Calculated properties

In experiments on Sc6WO12 (R-3), the formation enthalpy is -6577.2 kJ/mol. When Sc₆WO₁₂ [R3̄, #148] is calculated with MS1, the formation energy per atom is -3.42 eV per atom. We ran r²SCAN on Cs₂CaCl₄ [I4/mmm, #139] and found that its cell volume per atom is 35.8 Å^3/atom.